Computed values

At the PBE level, Sn2Ge3SiN8 (C2) (+3.6% biaxial strain in the (001) plane, other dimensions held) shows an electron band mass of 0.11 m_e.